Computed values

DD-PBE0 on HSE06 geometries run on 4H-SiC (space group P63mc, #186), nearest-neighbor O_{i}–P_{C} pair, 4H polytype, charge 0, spin 1/2, on the quasi-cubic site of C, about C1 symmetry, nucleus: C with 4 Si at 1.86 to 1.90 Å, 5.4 Å from the atom with the most spin (remark: this charge is never the stable one; probably depends on the cell's size; sensitive to the k-mesh) finished: spin-up minus spin-down electron count in the atom's Voronoi cell = 0.014 electrons
PBEsol on HSE06 geometries run on hexagonal La2O3, Cu_{La}, charge -1, spin 1/2, about Cs symmetry, nucleus: La with 7 O at 2.35 to 2.77 Å, 3.31 Å from the atom with the most spin, mean of 2 alike finished: spin-up minus spin-down electron count in the atom's Voronoi cell = 0.000 electrons
DD-PBE0 on HSE06 geometries run on wurtzite ZnO, nearest-neighbor Va_{O}–Ag_{Zn} pair, charge +2, spin 1/2, about Cs symmetry, nucleus: Ag with 3 O at 2.04 to 2.13 Å, part of the defect and with the most spin finished: spin-up minus spin-down electron count in the atom's Voronoi cell = 0.398 electrons
PBEsol on HSE06 geometries run on monoclinic HfO2 (space group P21/c), S on O's site next to Ti on Hf's site, charge +1, spin 1/2, on the O site with 3 Hf at a mean 2.08 Å, about C1 symmetry, nucleus: Ti with 6 O at 1.87 to 2.45 Å and 1 S at 2.32 Å, part of the defect, 2.32 Å from the atom with the most spin (remark: this charge is never the stable one) finished: spin-up minus spin-down electron count in the atom's Voronoi cell = 0.013 electrons